Computed values

When NiCo3Si8 (space group Pm-3m, #221) (+3% (110) biaxial strain) is calculated with r2SCAN meta-GGA, the calculated E_gap is 0.00 eV. We ran r2SCAN meta-GGA on LaRb3F6 (space group C2/m, #12) and found that its ρ is 3.724 g/cm3, its mean nearest-neighbour (NN) spacing is 2.457 Å, its lattice constant a is 11.75 Å, its unit-cell edge length b is 6.830 Å, its unit cell dimension c is 6.875 Å and its β (conventional cell) is 124.6 degrees.